4H polytype of SiC (P6₃mc) with cadmium substituted for 2.78% of its silicon atoms (1.3×10²¹ dopants per cm³), neutral impurity under periodic boundary conditions, hexagonal-layer site surrounded by 4 C, site-symmetry group 3m, cell held at the undoped r2SCAN lattice, without spin-orbit coupling by LAK on r2SCAN geometries (remark: not checked against measurements; another form is close in energy, and other methods may prefer it; the valence band edge is ill-defined) -> theoretical mean energy of the lowest minority-spin impurity band in the gap (above the valence band edge) 0.24 eV, theoretical bottom of the lowest minority-spin impurity band in the gap (above the valence band edge) -0.04 eV, theoretical top of the lowest minority-spin impurity band in the gap (above the valence band edge) 0.44 eV, filling of the lowest minority-spin impurity band in the gap 97 %, share on Cd of the lowest minority-spin impurity band in the gap 20 %, share on Cd's neighbors of the lowest minority-spin impurity band in the gap 40 %